CaO (No. 194) was studied in r²SCAN, where its E_form equals -3.15 eV per atom. When CaO (rock-salt, Fm-3m) is measured, the formation enthalpy is -3.294 eV/atom (298 K).

Within r²SCAN, PbHg2Sc3Hf3N5 (No. 156) is found to have an E_form of -1.52 eV per atom.

Within r²SCAN, KLi2NbS4 (No. 121) is found to have an E_form of -1.38 eV per atom.

Within r²SCAN, Mg7MnScGa8Al7O32 (No. 1) is found to have an E_form of -2.80 eV per atom.

Within r2SCAN+U+rVV10, tetragonal BaO2 (No. 139) is found to have an E_form of -2.20 eV per atom. Measurements on it find a formation enthalpy of -629.7 kJ/mol, or -2.175 eV/atom (298 K).

Within r²SCAN, BiHf17Ti6O48 (No. 8) is found to have an E_form of -3.53 eV per atom.

Th2RhCu2 (No. 63) was studied in GGA-PBEsol, where its E_form equals -0.43 eV per atom.

Within r2SCAN+rVV10, Cs6C32Te9 (Imm2) is found to have an E_form of -0.25 eV per atom.

Within r2SCAN+rVV10, NiIn8Se7 (No. 160) is found to have an E_form of -0.45 eV per atom.

Within r²SCAN, RbZnGaSb2O8 (No. 84) is found to have an E_form of -1.75 eV per atom.

Within r²SCAN, CsAlGeO4 (Pna21) is found to have an E_form of -2.48 eV per atom.

Within r2SCAN+rVV10, LaCdAsSe (No. 156) is found to have an E_form of -1.32 eV per atom.